Simulation summary

Within PBEsol, PbZn3SSe3 in Pmm2 is found to have a formation energy per atom of -0.53 eV atom⁻¹.

Within PBEsol, LiCuS in F-43m is found to have a formation energy per atom of -0.76 eV atom⁻¹.